Calculated properties

Crystal, Case, Theory, Remark, Result
wurtzite Al0.75Sc0.25N with 8.33% Mg and 8.33% Zr on the cation sublattice, "stress-free, one quasi-random Al28Sc12Zr4Mg4N48 cell, uniform polarization reversal through the layered hexagonal structure", LDA, the same calculation in r2SCAN+rVV10 missed its lab check; real films switch at far lower fields, "Ec (intrinsic, max. path slope, forward) 5.1 MV/cm; intrinsic coercive field for backward switching, from the steepest slope of the energy path 3.9 MV/cm"
first intermediate of Si-N bond rupture in SiF3-NHSiF3 (cluster representation of silicon nitride) by F⁻ in water, "3 further explicit waters, etchant at 1 mol/L, associative path; at this point: adduct", B3LYP-D4/C-PCM, -, Si(central)–N(leaving) bond length 1.733 Å